r²SCAN run on CaRhRuO6 (P-31c, no. 163) finished: √⟨u²⟩ per Cartesian component for Ca at 0 K = 0.051 Å, √⟨u²⟩ per Cartesian component for Rh at 0 K = 0.034 Å, √⟨u²⟩ per Cartesian component for Ru at 0 K = 0.034 Å, √⟨u²⟩ per Cartesian component for O at 0 K = 0.058 Å
r²SCAN run on orthorhombic LiGaSe2 finished: √⟨u²⟩ per Cartesian component for Li at 0 K = 0.094 Å, √⟨u²⟩ per Cartesian component for Ga at 0 K = 0.045 Å, √⟨u²⟩ per Cartesian component for Se at 0 K = 0.046 Å
r²SCAN run on Nd(HCO2)3 (R3m, no. 160) finished: √⟨u²⟩ per Cartesian component for Nd at 0 K = 0.033 Å, √⟨u²⟩ per Cartesian component for H at 0 K = 0.149 Å, √⟨u²⟩ per Cartesian component for C at 0 K = 0.063 Å, √⟨u²⟩ per Cartesian component for O at 0 K = 0.066 Å
r2SCAN+rVV10 run on Ba3BAsS7 (Pnma, no. 62) finished: √⟨u²⟩ per Cartesian component for Ba at 0 K = 0.043 Å, √⟨u²⟩ per Cartesian component for B at 0 K = 0.062 Å, √⟨u²⟩ per Cartesian component for As at 0 K = 0.041 Å, √⟨u²⟩ per Cartesian component for S at 0 K = 0.060 Å